Simulation summary

r2SCAN run on a-Ga-Zn-O (cation ratio Ga:Zn = 5:1), O atom (neighbours Ga at 1.80 Å (which has 4 O), Ga at 1.81 Å (4 O); 3.35 Å from the defect) at an O vacancy (charge 0; the missing O was bonded to 3 Ga; nearest metals Ga at 1.5 Å, Ga at 1.7 Å, Ga at 2.4 Å, Ga at 3.1 Å and Ga at 3.4 Å) (remark: such values missed their lab check; a learned potential made the glass) finished: ¹⁷O QCC (C_Q) = -4.64 MHz, η (EFG) = 0.58
LAK on r2SCAN geometries run on amorphous 5:1:3 indium-gallium-zinc oxide, O atom (bonded to 4 In; to 3 In without the defect; 2.97 Å from the defect) at an O vacancy holding one H (charge -1; as H on metal; the missing O was bonded to 2 In and 2 Zn; nearest metals In at 1.7 Å, In at 2.0 Å, Zn at 2.3 Å, Zn at 2.9 Å and Ga at 3.6 Å) (remark: such values missed their lab check; a learned potential made the glass; it may ionize in a larger cell; metals trap two of the electrons, and in HSE06 such forms are almost never as stable as charge +1) finished: ¹⁷O QCC (C_Q) = 1.56 MHz
r2SCAN with semicore states run on amorphous 1:3:6 indium-gallium-zinc oxide, O atom (bonded to 1 Ga and 2 Zn at 1.81 to 1.94 Å), sample 6, generated by quenching, no defect introduced (remark: such values missed their lab check; a learned potential made the glass) finished: ¹⁷O QCC (C_Q) = 4.04 MHz
HSE06 on r2SCAN geometries run on a-In-Ga-O (cation ratio In:Ga = 1:2), O atom (bonded to 1 In and 2 Ga; 3.99 Å from the defect) at an O vacancy with one H 4.3 Å away (charge +1; as H on metal; the missing O was bonded to 1 In and 2 Ga; the metals nearest to the vacant site are Ga at 1.9 Å, In at 2.0 Å, Ga at 2.3 Å, In at 2.9 Å and Ga at 3.5 Å) (remark: such values missed their lab check; a learned potential made the glass) finished: ¹⁷O QCC (C_Q) = 4.10 MHz